PET-MAD-S 1.6 (machine-learned potential) run on TiTa2Mo [Fm-3m] finished: V/N = 17 Å³ per atom
DD-r²SCANH run on LuMoN3 [Ama2] finished: theoretical electronic band gap = 1.9 eV
B3PW91 run on P2-type sodium cobalt oxide, shear strain of +1.5% between the [1-100] and [0001] directions finished: theoretical electronic band gap = 4.0 eV
GAM run on Ga₂AlN₂P [Imm2] (remark: doubtful) finished: static dielectric constant = 12
EAM (force field) run on Mg-Al compound Mg₂Al [Pnma] (remark: doubtful: it relaxed to a cell whose proportions differ from the given one's by over 8%) finished: K_0 = 38 GPa
HSE06 run on RhPdBi [P4/nmm] finished: V/N = 19 Å³ per atom
r²SCAN+D3(BJ) run on HfSn4Se10 [P-3m1], -3% uniaxial strain along [1-100] finished: V/N = 26 Å³ per atom
rVV10 run on Sn₃Cl₈ (tin chloride) [P2₁/c] finished: Voigt–Reuss–Hill shear modulus = 8.49 GPa, Young's modulus (Voigt–Reuss–Hill average) = 22.37 GPa, VRH Poisson's ratio = 0.317